* rhombohedral ScCuO<sub>2</sub>: PBEsol CBM effective mass 0.66 m_e
* LuTaSe4 in P2/c, +3.6% shear strain between [001] and [010]: HSE06 CBM effective mass 1.14 m_e
* rhombohedral YAgSe<sub>2</sub> in No. 166, cell parameters taken from ScAgSe<sub>2</sub>: rVV10 CBM effective mass 0.70 m_e
* rhombohedral In<sub>2</sub>PbZrO<sub>6</sub> in No. 146: BLYP CBM effective mass 1.00 m_e
* PbSO3 in P21/m, +3.6% shear strain between [010] and [100]: PBEsol CBM effective mass 0.71 m_e
* rhombohedral CaTlInPbBr<sub>6</sub> in No. 146: r2SCAN CBM effective mass 1.16 m_e
* monoclinic C<sub>5</sub>FeSe<sub>5</sub> in No. 15, +2% (100) biaxial strain, out-of-plane dimension fixed: r2SCAN+rVV10 (remark: doubtful) CBM effective mass 2.82 m_e
* monoclinic Cu<sub>2</sub>SiS<sub>3</sub>: HSE06 CBM effective mass 0.28 m_e